According to BEEF-vdW, 1T-vanadium(IV) telluride (space group P-3m1, No. 164) has a density of states within about 0.4 eV of the Fermi level of 0.845 states/eV per atom, a spin polarisation near the Fermi level of 62.74 % and a largest spin moment on one atom of 1.353 μB.
At the PBEsol level, a (11-20) slab of hafnium niobium nitride Hf3NbN4 (space group R-3m, No. 166) (4.7 Å slab) shows a work function of 3.73 eV.
At the PBEsol level, a (100) slab of rubidium sodium manganese fluoride Rb2NaMnF6 (space group I4/mmm, No. 139) (11.7 Å slab) shows a largest spin moment on one atom of 3.328 μB.
According to HSE06, the point defect Cd_Au in purple plague (gold dialuminide) (space group Fm-3m, No. 225) (1/8 substitution) (remark: doubtful: it includes the strain energy of another functional's geometry) has a substitution energy of 2.15 eV.